Computed values

Calculations on Ag₂InBSe₄ (I4̄, #82) (temperature: 600, phases: crystal) with r2SCAN+rVV10 yield a volume of the crystal at 600 K from ab initio molecular dynamics of 23.35 Å³ per atom.